First-principles data

Formula & Case & Method & Remark & Result \\
\hline
loss of one H atom from adsorbed CH$_{3}$OH to the Mo(110) surface, leaving CH$_{3}$O* and H*, at a bromine precoverage of 6.2 atoms per nm² & 1.12 nm² cell & optB88-vdW//rev-vdW-DF2 & the same calculation in rev-vdW-DF2 missed its lab check on clean surfaces' barriers; any barrier to entering the layer is left out & apparent activation barrier, referenced to the gas-phase reactant -0.41 eV \\
splitting of chemisorbed SiH$_{2}$I$_{2}$ into adsorbed SiH$_{2}$I and an iodine adatom on Si-terminated MoSi$_{2}$(112) with the tetragonal structure & - & RPBE//rev-vdW-DF2 & - & apparent activation barrier, referenced to the gas-phase reactant 0.36 eV \\
the reaction SiH3OC(CH3)(CHC(CH3)(O))* → SiH2OC(CH3)(CHC(CH3)(O))* + H* on Si-terminated IrSi(011) (axes b < a < c) & - & optB88-vdW//rev-vdW-DF2 & the same calculation in rev-vdW-DF2 missed its lab check; the saddle has no imaginary mode on a rigid slab; it probably has a faster way to split; the saddle is mainly another motion than the bond's breaking & apparent activation barrier, referenced to the gas-phase reactant -1.76 eV \\
reaction Ir(acac)3* → Ir(CH3C(O)CC(CH3)O)(acac)2* + H* on Ir(111) precovered with 1.2 acac per nm² & 1.61 nm² cell, acac: acetylacetonate & optB88-vdW//rev-vdW-DF2 & the same calculation in rev-vdW-DF2 missed its lab check on clean surfaces' barriers; any barrier to entering the layer is left out & apparent activation barrier, referenced to the gas-phase reactant -1.47 eV \\
SiH$_{3}$CH$_{3}$(a) → SiH$_{2}$CH$_{3}$(a) + H(a) on the Si-terminated (10$\bar{1}$2) face of TaSi$_{2}$ & - & r2SCAN+rVV10//rev-vdW-DF2 & the same calculation in rev-vdW-DF2 missed its lab check; a reactant or product has no intact minimum & apparent activation barrier, referenced to the gas-phase reactant -0.84 eV \\
the reaction Ru(tmm)(CO)3* → Ru(CO)3* + tmm* on Ru(0001) precovered with 7.5 H per nm² & 1.59 nm² cell, tmm: trimethylenemethane & optB88-vdW//rev-vdW-DF2 & the same calculation in rev-vdW-DF2 missed its lab check on clean surfaces' barriers; DFT didn't follow the whole path & apparent activation barrier, referenced to the gas-phase reactant -2.48 eV \\
reaction Al(hfac)(CH3)2* → Al(CH3)2* + hfac* on Rh(111) & hfac: hexafluoroacetylacetonate & RPBE//rev-vdW-DF2 & DFT didn't follow the whole path & apparent activation barrier, referenced to the gas-phase reactant 1.16 eV \\
reaction Cu(hfac)2* → Cu(hfac)* + hfac* on Al-terminated θ-CuAl2(001) precovered with 2.7 C2H5 per nm² & 1.83 nm² cell, hfac: hexafluoroacetylacetonate & rev-vdW-DF2 & this method missed its lab check on clean surfaces' barriers; the surface itself rearranges; DFT didn't follow the whole path & apparent activation barrier, referenced to the gas-phase reactant -5.40 eV \\
reaction Ir(acac)3* → Ir(CH3C(O)CHC(CH2)O)(acac)2* + H* on Al/Ir-terminated IrAl(110) & acac: acetylacetonate & RPBE//rev-vdW-DF2 & - & apparent activation barrier, referenced to the gas-phase reactant 1.74 eV \\
CH$_{3}$CH$_{2}$CH$_{2}$CH$_{3}$(a) → CH$_{3}$CH$_{2}$CH$_{2}$CH$_{2}$(a) + H(a) on the Si-terminated (110) face of Mo$_{3}$Si & - & RPBE//rev-vdW-DF2 & the barrier may be too low, as DFT didn't follow the whole path & apparent activation barrier, referenced to the gas-phase reactant 1.59 eV \\
the reaction CO* → C* + O* on Al/Ni-terminated NiAl(110) precovered with 8.5 CO per nm² & 0.94 nm² cell & RPBE//rev-vdW-DF2 & the barrier may be too high, as the path starts above the reactants' lowest state; the saddle has no imaginary mode on a rigid slab; the surface itself rearranges; the saddle is mainly another motion than the bond's breaking & apparent activation barrier, referenced to the gas-phase reactant 2.36 eV; change in transition-state energy from the clean surface, with both energies relative to the gas 1.24 eV \\
the reaction SiH3I* → SiH2I* + H* on Cu(111) & - & RPBE//rev-vdW-DF2 & - & apparent activation barrier, referenced to the gas-phase reactant 0.38 eV \\